Simulation summary

Formula; Symmetry; Method; Formation enthalpy [eV/atom]
BaInNbO5; C2/c; r²SCAN; -2.7
Ca4RhSb; C2/c; r²SCAN; -0.7
YSc2In; P4/mmm; r²SCAN; -0.3
SiTeSe; C2/m; r²SCAN+rVV10; -0.2
PtSO4; Ibam; r²SCAN+rVV10; -1.0
C14H8Cu2N14; P2_1/c; r²SCAN+rVV10; 0.2
Rb3Y3NpTe8; R-3m; r²SCAN+rVV10; -1.5
CaAu3Ga2; P6_3/mmc; r²SCAN; -0.5